Formula & Space group & Case & Method & Remark & Surface energy per unit area [J/m²] \\
\hline
InGaTe2 & R-3m & (11-20) surface, 4.2 Å film & r2SCAN+SOC & doubtful: it includes the strain energy of another functional's geometry & 0.1 \\